DFT results

DFT-PBE run on β-molybdenum digermanide [I4/mmm], (0 0 1) facet, slab thickness = 16.4 Å finished: work function = 4.52 eV
DFT (LDA) run on ordered Zr0.5Ti0.5Si [Pmc21], (0 1 0) facet, slab thickness = 15.4 Å finished: work function = 3.98 eV
DFT (LDA) run on TiTaGe2 [Amm2], (010) surface, 4.5 Å film finished: work function = 3.84 eV
DFT-r2SCAN run on yttrium hexaboride (YB6) [Pm-3m], (1 1 1) facet, slab thickness = 7.1 Å finished: work function = 4.71 eV; vs experimental value: YB6 (Pm-3m): work function 2.22 eV (extrapolated to 0 K; increases linearly with temperature, thermionic emission)
DFT-PBEsol run on W3Ag2 [Fmmm], (0 1 0) facet, slab thickness = 8.9 Å finished: work function = 4.75 eV
r2SCAN+rVV10 run on Ni5CuAl6 [Cmmm], (0 1 0) facet, slab thickness = 12.2 Å finished: work function = 4.84 eV
DFT-PBEsol run on ZrTiCoSi2 [I-4m2], (1 0 0) facet, slab thickness = 3.8 Å finished: work function = 3.75 eV
r2SCAN+D4 run on rhombohedral ZnIn2S4 [R3m], sheet, 1 layer (remark: doubtful) finished: work function = 4.07 eV
DFT-PBEsol run on hexagonal dipalladium silicide, (10-10) facet, slab thickness = 11.1 Å finished: work function = 4.77 eV; vs experimental value: Pd2Si (P-62m): work function 5.1 eV
DFT-r2SCAN run on RhPd2 [P-3m1], (0001) facet, slab thickness = 6.7 Å finished: work function = 5.07 eV
DFT-PBEsol run on ZrSeTe [P3m1], 2D sheet, 3-layer slab (remark: doubtful) finished: work function = 5.09 eV
DFT-PBEsol run on CoNiB [Ima2], (0 1 0) facet, slab thickness = 4.9 Å finished: work function = 4.43 eV